Calculated properties

* ZnTeO4 in Pnc2: r²SCAN K_0 163 GPa
* Re3Te4Br in P-1: r2SCAN+rVV10 Re 5d electron count per atom (filled states) 5.9, Re 5d-band center vs. VBM (occupied states) -3.38 eV, Te 5s electron count per atom (filled states) 1.8, Te 5s-band center vs. VBM (occupied states) -11.47 eV, Te 5p electron count per atom (filled states) 4.1, Te 5p-band center vs. VBM (occupied states) -3.26 eV